Within rev-vdW-DF2, C<sub>2</sub>H<sub>5</sub> adsorbed on Ru(0001) already carrying 5.9 Cl adatoms per square nanometre (1.02 nm² cell) is found to have a d<sub>min</sub>(C–Ru), adsorbate C to surface Ru of 2.17 Å, a longest carbon-hydrogen bond length in the adsorbate of 1.11 Å and a d_C–C of the adsorbed species of 1.52 Å.